Calculations on Mn substituting for Ag (site 2 of 3) in NaAgCl2 [P3m1] (1 in 9) with DFT-LDA (remark: doubtful: the moment doesn't fit the electron count, so bands are partly filled on this k-mesh) yield a total magnetic moment per cell of 4.444 Bohr magnetons and a maximum local spin moment of 4.301 Bohr magnetons.
Calculations on Si incorporated on the N sublattice in CuAu-ordered AlGaN<sub>2</sub> (1 in 16) with DFT-LDA yield a total magnetic moment per cell of 0.999 Bohr magnetons and a maximum local spin moment of 0.197 Bohr magnetons.
Calculations on Al substituting for Mg (site 3 of 3) in Mg3ZnF8 [Pmmm] (1 in 9) with r2SCAN meta-GGA (remark: doubtful) yield a total magnetic moment per cell of 0.217 Bohr magnetons and a maximum local spin moment of 0.027 Bohr magnetons.
With AM05, we obtain for a neutral H vacancy in Sc<sub>2</sub>H<sub>3</sub>P<sub>3</sub>O<sub>9</sub> [P6<sub>3</sub>/m, no. 176] (34-atom cell) a total magnetic moment per cell of 1 Bohr magnetons and a maximum local spin moment of 0.251 Bohr magnetons.
With r2SCAN+D4, we obtain for a neutral Li vacancy (site 3 of 5) in Li<sub>5</sub>PCl<sub>2</sub> [P2/m, no. 10] (32-atom cell) (remark: doubtful) a total magnetic moment per cell of 0.333 Bohr magnetons and a maximum local spin moment of 0.039 Bohr magnetons.
With DFT-LDA, we obtain for a neutral Zn-on-Te antisite defect in CdZnSeTe [R3m, no. 160] (28-atom cell) a total magnetic moment per cell of 0.000 Bohr magnetons and a maximum local spin moment of 0.000 Bohr magnetons.
Calculations on a neutral Sn-on-Al antisite in CuAlSnO4 [Imma] (28-atom cell) with DFT (PBE) yield a total magnetic moment per cell of 0.277 Bohr magnetons and a maximum local spin moment of 0.104 Bohr magnetons.
Calculations on a neutral Cr vacancy in eskolaite (Cr<sub>2</sub>O<sub>3</sub>) (40-atom cell) with r2SCAN+rVV10 yield a total magnetic moment per cell of 0.000 Bohr magnetons and a maximum local spin moment of 2.779 Bohr magnetons.